First-principles data

We ran HSE06 on a (100) slab of AgAl3 in P4/nmm (thickness t = 10.1 Å) (remark: doubtful: it includes the strain energy of another functional's geometry) and found that its surface formation energy is 1.00 J/m².
We ran PBEsol on a Bi substitutional on Sn (site 2 of 3) in Sn3Ge4Se2Te5 in Cm (1 out of 9) and found that its substitutional energy is 0.63 eV.
When a (11-20)-cut slab of Ti2InN (thickness ≈ 9 Å, indices referred to the ordered cell) is calculated with PBEsol, the vacuum work function is 3.68 eV.
We ran EAM (force field) on Ta5Mo2 in R-3m and found that its modulus of rigidity (Hill average) is 79.66 GPa, its E_VRH is 211.8 GPa, its elastic stiffness c11 is 322.0 GPa, its elastic stiffness c12 is 156.7 GPa, its elastic stiffness c13 is 142.1 GPa and its elastic stiffness c33 is 333.2 GPa.
We ran r2SCAN+rVV10 on a Ru substitutional on Co (9-fold site) in HfCoAl in P31m (1 out of 9) and found that its DOS near EF (about ±0.4 eV) is 0.655 states/eV per atom.
We ran PBEsol on the (110) surface of CsPdBr3 in C2/c (6.3 Å film) and found that its surface formation energy is 0.10 J/m².
When a (10-11) slab of InGeBr3 in R-3 (thickness t = 12.2 Å) is calculated with optB88-vdW, the E_vac − E_CBM is 3.68 eV.
When Mg4AuO5 in I4/m is calculated with MACE-MPA-0 (machine-learned potential), the cell volume per atom is 10.6 Å3/atom.
When an As substitutional on Te (site 1 of 7) in Bi3Sb3S2Te7 in P1 (1 out of 14) is calculated with HSE06+D3(BJ) (remark: doubtful: it includes the strain energy of another functional's geometry), the substitutional energy is 1.15 eV.
We ran PBEsol on a Ge substitutional on Te in B3 MgTe (1 out of 16) and found that its total magnetization of the cell is 2 Bohr magnetons and its largest local magnetic moment (spin contribution) is 0.655 Bohr magnetons.
When neutral Sn on the Cu site in Cu6SnO8 in Fm-3m (30-atom supercell, referenced to the pure elements) is calculated with r2SCAN+SOC (remark: doubtful: it includes the strain energy of another functional's geometry), the defect formation enthalpy ΔHf is -0.45 eV.
We ran MACE-MPA-0 (machine-learned potential) on SnS in P4/nmm (remark: doubtful: it relaxed to a cell whose proportions differ from the given one's by over 8%) and found that its formation energy per atom is -0.43 eV/atom. In the lab, SnS (Pnma) shows a formation enthalpy of -100 kJ/mol (298 K).